{"formula": "AlB2-type ScZn₂ (112̄0)", "case": "6.4 Å film", "xc": "HSE06", "density of electronic states g(E) within roughly 0.2 eV on either side of the Fermi level [states/eV per atom]": 0.699}
{"formula": "hexagonal Be₂Ru (101̄0)", "sg": "P6₃/mmc", "case": "11.2 Å film", "xc": "r2SCAN+SOC", "density of electronic states g(E) within roughly 0.2 eV on either side of the Fermi level [states/eV per atom]": 0.654}
{"formula": "tetragonal IrCo₂Ni₂Al₅ (110)", "sg": "P4mm", "case": "6.1 Å film", "xc": "r2SCAN+rVV10", "density of electronic states g(E) within roughly 0.2 eV on either side of the Fermi level [states/eV per atom]": 0.439, "spin polarization around the Fermi energy [%]": -1.68, "highest spin moment of any atom [μB]": 1.048}
{"formula": "tetragonal Ag₅Al₄", "sg": "I4/mmm", "xc": "r2SCAN+rVV10", "density of electronic states g(E) within roughly 0.2 eV on either side of the Fermi level [states/eV per atom]": 0.308}
{"formula": "Zr₂ZnAl", "case": "(100) slab, about 11 Å thick ({110} on the underlying tetragonal axes)", "xc": "HSE06", "density of electronic states g(E) within roughly 0.2 eV on either side of the Fermi level [states/eV per atom]": 0.738}
{"formula": "tetragonal SrNi₄Sn₂ (101)", "sg": "I4/mcm", "case": "13.7 Å film", "xc": "SG4", "density of electronic states g(E) within roughly 0.2 eV on either side of the Fermi level [states/eV per atom]": 0.733}
{"formula": "CaCo2Si2N", "sg": "I4/mmm", "case": "(100) surface, 7.4 Å film", "xc": "r2SCAN+rVV10", "density of electronic states g(E) within roughly 0.2 eV on either side of the Fermi level [states/eV per atom]": 0.536}
{"formula": "rhombohedral Ta₄Nb₃", "sg": "R3̄m", "xc": "HSE06", "density of electronic states g(E) within roughly 0.2 eV on either side of the Fermi level [states/eV per atom]": 1.127}
{"formula": "TiTa2", "sg": "I4/mmm", "case": "(110) surface, 11.6 Å film", "xc": "r2SCAN+SOC", "density of electronic states g(E) within roughly 0.2 eV on either side of the Fermi level [states/eV per atom]": 1.550}
{"formula": "VPdAu", "sg": "I4mm", "xc": "r²SCAN", "density of electronic states g(E) within roughly 0.2 eV on either side of the Fermi level [states/eV per atom]": 0.988, "average Fermi velocity [10⁵ m/s]": 3.328, "VRH shear modulus G [GPa]": 64.52, "Hill-averaged Young's modulus [GPa]": 173.4, "single-crystal elastic constant C11 [GPa]": 300.0, "single-crystal elastic constant C12 [GPa]": 113.7}
{"formula": "monoclinic Au₄GeBi₂ (110)", "sg": "P2₁/m", "case": "9.0 Å film", "xc": "r²SCAN", "density of electronic states g(E) within roughly 0.2 eV on either side of the Fermi level [states/eV per atom]": 0.302}
{"formula": "monoclinic Nb₂WMo₆ (001)", "sg": "C2/m", "case": "9.8 Å film", "xc": "r2SCAN+SOC", "density of electronic states g(E) within roughly 0.2 eV on either side of the Fermi level [states/eV per atom]": 0.789}
{"formula": "Ti2VSn", "sg": "P4/mmm", "case": "(110) surface, 4.7 Å film", "xc": "PBEsol", "density of electronic states g(E) within roughly 0.2 eV on either side of the Fermi level [states/eV per atom]": 1.156, "spin polarization around the Fermi energy [%]": -9.69, "highest spin moment of any atom [μB]": 1.287}
{"formula": "tetragonal FeNi₂ (110)", "sg": "I4/mmm", "case": "5.2 Å film", "xc": "WC", "density of electronic states g(E) within roughly 0.2 eV on either side of the Fermi level [states/eV per atom]": 1.183, "spin polarization around the Fermi energy [%]": -68.57, "highest spin moment of any atom [μB]": 3.102}
{"formula": "hexagonal Ir₃Co (112̄0)", "sg": "P6̄m2", "case": "4.0 Å film", "xc": "r²SCAN", "density of electronic states g(E) within roughly 0.2 eV on either side of the Fermi level [states/eV per atom]": 0.922, "spin polarization around the Fermi energy [%]": -5.83, "highest spin moment of any atom [μB]": 2.245}
{"formula": "Ta3NbMo2", "sg": "P4/mmm", "case": "(110) surface, 6.8 Å film", "xc": "vdW-DF-cx", "remark": "doubtful", "density of electronic states g(E) within roughly 0.2 eV on either side of the Fermi level [states/eV per atom]": 1.043}